α-cristobalite SiO2(101) with 4.9 single silanols per nm², band of the O-H stretch of weakly hydrogen-bonded OH bonded to Si (the lower in wavenumber of 2 such; 2 modes per cell) at the reacting site before the step O-H* + SiMe3Cl → O-SiMe2Cl* + CH4, 1.6 nm² cell
functional: rev-vdW-DF2
remark: such values missed their lab check in r2SCAN+rVV10
harmonic wavenumber (intensity-weighted mean): 3539 cm-1